Calculated properties

Task: estimate the PBEsol (partly with r2SCAN force constants) + T-matrix result for a hydrogen substitutional on oxygen in beta-Ga₂O₃ (#12) (3-fold O site with 2 tetrahedral Ga neighbors, q = +1) (remark: not checked against measurements; the defect's scattering is probably a little low; a charged defect's resonance can depend on the cell's size).
Answer: lowest resonant phonon-scattering frequency (sharp or broad, from the scattering phase shifts) 5.2 THz